Task: estimate the PBE+D3(BJ) result for trigonal Hf3V2Se10 (hafnium vanadium selenide) (#164).
Answer: cell parameter a 3.599 Å, lattice constant c 29.53 Å, ρ 7.155 g/cm3 and mean NN distance 2.602 Å

Q: What does PBE+D3(BJ) give for CdCl2-type nickel chloride (-1.5% equibiaxial strain in (0001))?
A: The cell parameter a is 3.397 Å, the lattice constant c is 17.25 Å, the ρ is 3.746 g/cm3, the mean NN distance is 2.371 Å, the minimum distance from Ni to its nearest neighbors is 2.371 Å and the longest Ni–neighbour distance in the first coordination sphere is 2.371 Å.
Experiment gives unstrained NiCl2 (R-3m) a = 3.47 Å and a density of 3.55 g/cm³.

Task: estimate the PBEsol result for hexagonal Ga3N2P (#186) (at 6 GPa).
Answer: cell parameter a 3.333 Å, lattice constant c 16.73 Å, ρ 5.534 g/cm3, mean NN distance 1.990 Å, minimum distance from P to its nearest neighbors 2.202 Å and longest P–neighbour distance in the first coordination sphere 2.314 Å

Task: estimate the PBE result for Al6N5P (Cm) (-1% biaxial strain in the (001) plane).
Answer: cell parameter a 11.87 Å, lattice parameter b 3.208 Å, lattice constant c 7.739 Å, ρ 3.061 g/cm3, mean NN distance 1.935 Å and minimum distance from P to its nearest neighbors 2.186 Å